DFT results

orthorhombic Cd2S3Zn in Imm2, orthorhombic, temperature: 300, mass of: S, mass: 79.0 by Boltzmann equation in the hybrid HSE06, with S's mass set to 79 → mean lattice thermal conductivity at 300 K by the Boltzmann equation in HSE06, with one element's mass changed 8.29 W/(m K), lattice thermal conductivity in its best direction at 300 K by the Boltzmann equation in HSE06, with one element's mass changed 8.64 W/(m K), lattice thermal conductivity in its worst direction at 300 K by the Boltzmann equation in HSE06, with one element's mass changed 7.90 W/(m K), ratio of the best direction's lattice thermal conductivity to the worst's at 300 K by the Boltzmann equation in HSE06, with one element's mass changed 1.09, mean lattice thermal conductivity with one isotope of each element at 300 K by the Boltzmann equation in HSE06, with one element's mass changed 8.43 W/(m K), mean width of the phonons, as a share of their frequency, at 300 K by the Boltzmann equation in HSE06, with one element's mass changed 1.42 %
Ca4HfO6 in R-3c, temperature: 300, mass of: Ca, mass: 87.6 by Boltzmann equation in the hybrid HSE06, with Ca's mass set to 87.6 → mean lattice thermal conductivity at 300 K by the Boltzmann equation in HSE06, with one element's mass changed 1.88 W/(m K), lattice thermal conductivity in its best direction at 300 K by the Boltzmann equation in HSE06, with one element's mass changed 2.62 W/(m K), lattice thermal conductivity in its worst direction at 300 K by the Boltzmann equation in HSE06, with one element's mass changed 1.51 W/(m K), ratio of the best direction's lattice thermal conductivity to the worst's at 300 K by the Boltzmann equation in HSE06, with one element's mass changed 1.74, mean lattice thermal conductivity with one isotope of each element at 300 K by the Boltzmann equation in HSE06, with one element's mass changed 1.88 W/(m K), mean width of the phonons, as a share of their frequency, at 300 K by the Boltzmann equation in HSE06, with one element's mass changed 5.67 %
tetragonal NiO6RhTe in P4_2nm, tetragonal, temperature: 300, mass of: Rh, mass: 45.0 by Boltzmann equation in the hybrid HSE06, with Rh's mass set to 45 (remark: without scattering by spins) → mean lattice thermal conductivity at 300 K by the Boltzmann equation in HSE06, with one element's mass changed 28.30 W/(m K), lattice thermal conductivity in its best direction at 300 K by the Boltzmann equation in HSE06, with one element's mass changed 32.39 W/(m K), lattice thermal conductivity in its worst direction at 300 K by the Boltzmann equation in HSE06, with one element's mass changed 26.26 W/(m K), ratio of the best direction's lattice thermal conductivity to the worst's at 300 K by the Boltzmann equation in HSE06, with one element's mass changed 1.23, mean lattice thermal conductivity with one isotope of each element at 300 K by the Boltzmann equation in HSE06, with one element's mass changed 29.17 W/(m K), lattice thermal conductivity along a at 300 K by the Boltzmann equation in HSE06, with one element's mass changed 26.26 W/(m K)
monoclinic Ba2Cu2S5Th in C2/m, monoclinic, temperature: 300, grain: 50, mass of: Th, mass: 45.0 by Boltzmann equation in the hybrid HSE06, with Th's mass set to 45 → mean lattice thermal conductivity at 300 K by the Boltzmann equation in HSE06, with one element's mass changed 1.66 W/(m K), lattice thermal conductivity in its best direction at 300 K by the Boltzmann equation in HSE06, with one element's mass changed 2.34 W/(m K), lattice thermal conductivity in its worst direction at 300 K by the Boltzmann equation in HSE06, with one element's mass changed 1.24 W/(m K), ratio of the best direction's lattice thermal conductivity to the worst's at 300 K by the Boltzmann equation in HSE06, with one element's mass changed 1.90, mean lattice thermal conductivity with one isotope of each element at 300 K by the Boltzmann equation in HSE06, with one element's mass changed 1.67 W/(m K), mean width of the phonons, as a share of their frequency, at 300 K by the Boltzmann equation in HSE06, with one element's mass changed 4.22 %
orthorhombic Cu3NaO2 in Ibam, orthorhombic, temperature: 300, mass of: Na, mass: 133.0 by Boltzmann equation in the hybrid HSE06, with Na's mass set to 133 → mean lattice thermal conductivity at 300 K by the Boltzmann equation in HSE06, with one element's mass changed 4.27 W/(m K), lattice thermal conductivity in its best direction at 300 K by the Boltzmann equation in HSE06, with one element's mass changed 4.96 W/(m K), lattice thermal conductivity in its worst direction at 300 K by the Boltzmann equation in HSE06, with one element's mass changed 3.15 W/(m K), ratio of the best direction's lattice thermal conductivity to the worst's at 300 K by the Boltzmann equation in HSE06, with one element's mass changed 1.57, mean lattice thermal conductivity with one isotope of each element at 300 K by the Boltzmann equation in HSE06, with one element's mass changed 4.30 W/(m K), mean width of the phonons, as a share of their frequency, at 300 K by the Boltzmann equation in HSE06, with one element's mass changed 1.73 %
orthorhombic ORaSZn in Cmcm, orthorhombic, temperature: 300, mass of: Ra, mass: 137.3 by Boltzmann equation in the hybrid HSE06, with Ra's mass set to 137.3 → mean lattice thermal conductivity at 300 K by the Boltzmann equation in HSE06, with one element's mass changed 3.04 W/(m K), lattice thermal conductivity in its best direction at 300 K by the Boltzmann equation in HSE06, with one element's mass changed 3.94 W/(m K), lattice thermal conductivity in its worst direction at 300 K by the Boltzmann equation in HSE06, with one element's mass changed 2.21 W/(m K), ratio of the best direction's lattice thermal conductivity to the worst's at 300 K by the Boltzmann equation in HSE06, with one element's mass changed 1.78, mean lattice thermal conductivity with one isotope of each element at 300 K by the Boltzmann equation in HSE06, with one element's mass changed 3.06 W/(m K), mean width of the phonons, as a share of their frequency, at 300 K by the Boltzmann equation in HSE06, with one element's mass changed 3.23 %
corundum-type Mg4O9Ta2, temperature: 300, grain: 20, mass of: Ta, mass: 24.3 by Boltzmann equation in the hybrid HSE06, with Ta's mass set to 24.3 → mean lattice thermal conductivity at 300 K by the Boltzmann equation in HSE06, with one element's mass changed 9.53 W/(m K), lattice thermal conductivity in its best direction at 300 K by the Boltzmann equation in HSE06, with one element's mass changed 9.71 W/(m K), lattice thermal conductivity in its worst direction at 300 K by the Boltzmann equation in HSE06, with one element's mass changed 9.44 W/(m K), ratio of the best direction's lattice thermal conductivity to the worst's at 300 K by the Boltzmann equation in HSE06, with one element's mass changed 1.03, mean lattice thermal conductivity with one isotope of each element at 300 K by the Boltzmann equation in HSE06, with one element's mass changed 9.65 W/(m K), mean width of the phonons, as a share of their frequency, at 300 K by the Boltzmann equation in HSE06, with one element's mass changed 1.45 %
ZnHfN2 in P3m1, temperature: 300, mass of: N, mass: 7.0 by Boltzmann equation in the hybrid HSE06, with N's mass set to 7 → mean lattice thermal conductivity at 300 K by the Boltzmann equation in HSE06, with one element's mass changed 11.29 W/(m K), lattice thermal conductivity in its best direction at 300 K by the Boltzmann equation in HSE06, with one element's mass changed 11.85 W/(m K), lattice thermal conductivity in its worst direction at 300 K by the Boltzmann equation in HSE06, with one element's mass changed 10.17 W/(m K), ratio of the best direction's lattice thermal conductivity to the worst's at 300 K by the Boltzmann equation in HSE06, with one element's mass changed 1.16, mean lattice thermal conductivity with one isotope of each element at 300 K by the Boltzmann equation in HSE06, with one element's mass changed 11.49 W/(m K), mean width of the phonons, as a share of their frequency, at 300 K by the Boltzmann equation in HSE06, with one element's mass changed 2.49 %
triclinic CuFNbO3 in P-1, triclinic, temperature: 300, mass of: Cu, mass: 200.0 by Boltzmann equation in the hybrid HSE06, with Cu's mass set to 200 (remark: without scattering by spins) → mean lattice thermal conductivity at 300 K by the Boltzmann equation in HSE06, with one element's mass changed 6.15 W/(m K), lattice thermal conductivity in its best direction at 300 K by the Boltzmann equation in HSE06, with one element's mass changed 7.89 W/(m K), lattice thermal conductivity in its worst direction at 300 K by the Boltzmann equation in HSE06, with one element's mass changed 3.32 W/(m K), ratio of the best direction's lattice thermal conductivity to the worst's at 300 K by the Boltzmann equation in HSE06, with one element's mass changed 2.37, mean lattice thermal conductivity with one isotope of each element at 300 K by the Boltzmann equation in HSE06, with one element's mass changed 6.20 W/(m K), lattice thermal conductivity along a at 300 K by the Boltzmann equation in HSE06, with one element's mass changed 6.36 W/(m K)
nordenskiöldine (B2CaO6Sn), temperature: 300, mass of: Sn, mass: 91.2 by Boltzmann equation in the hybrid HSE06, with Sn's mass set to 91.2 → mean lattice thermal conductivity at 300 K by the Boltzmann equation in HSE06, with one element's mass changed 11.31 W/(m K), lattice thermal conductivity in its best direction at 300 K by the Boltzmann equation in HSE06, with one element's mass changed 13.19 W/(m K), lattice thermal conductivity in its worst direction at 300 K by the Boltzmann equation in HSE06, with one element's mass changed 7.56 W/(m K), ratio of the best direction's lattice thermal conductivity to the worst's at 300 K by the Boltzmann equation in HSE06, with one element's mass changed 1.75, mean lattice thermal conductivity with one isotope of each element at 300 K by the Boltzmann equation in HSE06, with one element's mass changed 11.60 W/(m K), mean width of the phonons, as a share of their frequency, at 300 K by the Boltzmann equation in HSE06, with one element's mass changed 1.19 %
orthorhombic HgO6Ta2 in Pbcn, orthorhombic, temperature: 300, mass of: Hg, mass: 65.4 by Boltzmann equation in the hybrid HSE06, with Hg's mass set to 65.4 → mean lattice thermal conductivity at 300 K by the Boltzmann equation in HSE06, with one element's mass changed 2.97 W/(m K), lattice thermal conductivity in its best direction at 300 K by the Boltzmann equation in HSE06, with one element's mass changed 3.41 W/(m K), lattice thermal conductivity in its worst direction at 300 K by the Boltzmann equation in HSE06, with one element's mass changed 2.39 W/(m K), ratio of the best direction's lattice thermal conductivity to the worst's at 300 K by the Boltzmann equation in HSE06, with one element's mass changed 1.42, mean lattice thermal conductivity with one isotope of each element at 300 K by the Boltzmann equation in HSE06, with one element's mass changed 2.99 W/(m K), mean width of the phonons, as a share of their frequency, at 300 K by the Boltzmann equation in HSE06, with one element's mass changed 3.45 %
zinc-blende CdS, temperature: 300, mass of: Cd, mass: 300.0 by Boltzmann equation in the hybrid HSE06, with Cd's mass set to 300 → mean lattice thermal conductivity at 300 K by the Boltzmann equation in HSE06, with one element's mass changed 10.80 W/(m K), lattice thermal conductivity in its best direction at 300 K by the Boltzmann equation in HSE06, with one element's mass changed 10.80 W/(m K), lattice thermal conductivity in its worst direction at 300 K by the Boltzmann equation in HSE06, with one element's mass changed 10.80 W/(m K), ratio of the best direction's lattice thermal conductivity to the worst's at 300 K by the Boltzmann equation in HSE06, with one element's mass changed 1.00, mean lattice thermal conductivity with one isotope of each element at 300 K by the Boltzmann equation in HSE06, with one element's mass changed 11.39 W/(m K), mean width of the phonons, as a share of their frequency, at 300 K by the Boltzmann equation in HSE06, with one element's mass changed 1.30 %
trigonal BiGaO6Te in P312, trigonal, temperature: 300, mass of: Bi, mass: 40.0 by Boltzmann equation in the hybrid HSE06, with Bi's mass set to 40 → mean lattice thermal conductivity at 300 K by the Boltzmann equation in HSE06, with one element's mass changed 6.69 W/(m K), lattice thermal conductivity in its best direction at 300 K by the Boltzmann equation in HSE06, with one element's mass changed 7.27 W/(m K), lattice thermal conductivity in its worst direction at 300 K by the Boltzmann equation in HSE06, with one element's mass changed 5.53 W/(m K), ratio of the best direction's lattice thermal conductivity to the worst's at 300 K by the Boltzmann equation in HSE06, with one element's mass changed 1.31, mean lattice thermal conductivity with one isotope of each element at 300 K by the Boltzmann equation in HSE06, with one element's mass changed 6.73 W/(m K), mean width of the phonons, as a share of their frequency, at 300 K by the Boltzmann equation in HSE06, with one element's mass changed 1.86 %
CaCu2O2 in P41212, temperature: 300, mass of: Ca, mass: 137.3 by Boltzmann equation in the hybrid HSE06, with Ca's mass set to 137.3 → mean lattice thermal conductivity at 300 K by the Boltzmann equation in HSE06, with one element's mass changed 3.48 W/(m K), lattice thermal conductivity in its best direction at 300 K by the Boltzmann equation in HSE06, with one element's mass changed 3.88 W/(m K), lattice thermal conductivity in its worst direction at 300 K by the Boltzmann equation in HSE06, with one element's mass changed 3.29 W/(m K), ratio of the best direction's lattice thermal conductivity to the worst's at 300 K by the Boltzmann equation in HSE06, with one element's mass changed 1.18, mean lattice thermal conductivity with one isotope of each element at 300 K by the Boltzmann equation in HSE06, with one element's mass changed 3.53 W/(m K), mean width of the phonons, as a share of their frequency, at 300 K by the Boltzmann equation in HSE06, with one element's mass changed 1.56 %
monoclinic CrF7MgSr in P2_1/c, monoclinic, temperature: 300, mass of: Sr, mass: 137.3 by Boltzmann equation in the hybrid HSE06, with Sr's mass set to 137.3 (remark: without scattering by spins) → mean lattice thermal conductivity at 300 K by the Boltzmann equation in HSE06, with one element's mass changed 1.17 W/(m K), lattice thermal conductivity in its best direction at 300 K by the Boltzmann equation in HSE06, with one element's mass changed 1.38 W/(m K), lattice thermal conductivity in its worst direction at 300 K by the Boltzmann equation in HSE06, with one element's mass changed 1.00 W/(m K), ratio of the best direction's lattice thermal conductivity to the worst's at 300 K by the Boltzmann equation in HSE06, with one element's mass changed 1.38, mean lattice thermal conductivity with one isotope of each element at 300 K by the Boltzmann equation in HSE06, with one element's mass changed 1.17 W/(m K), lattice thermal conductivity along a at 300 K by the Boltzmann equation in HSE06, with one element's mass changed 1.00 W/(m K)
monoclinic La2SnTe in C2/c, monoclinic, temperature: 300, mass of: La, mass: 60.0 by Boltzmann equation in the hybrid HSE06, with La's mass set to 60 (remark: without scattering by electrons; metallic, and in good metals electrons carry most of the heat; the lattice part leaves out scattering by electrons, so may be too high) → mean lattice thermal conductivity at 300 K by the Boltzmann equation in HSE06, with one element's mass changed 11.38 W/(m K), lattice thermal conductivity in its best direction at 300 K by the Boltzmann equation in HSE06, with one element's mass changed 11.53 W/(m K), lattice thermal conductivity in its worst direction at 300 K by the Boltzmann equation in HSE06, with one element's mass changed 11.17 W/(m K), ratio of the best direction's lattice thermal conductivity to the worst's at 300 K by the Boltzmann equation in HSE06, with one element's mass changed 1.03, mean lattice thermal conductivity with one isotope of each element at 300 K by the Boltzmann equation in HSE06, with one element's mass changed 11.86 W/(m K), lattice thermal conductivity along a at 300 K by the Boltzmann equation in HSE06, with one element's mass changed 11.53 W/(m K)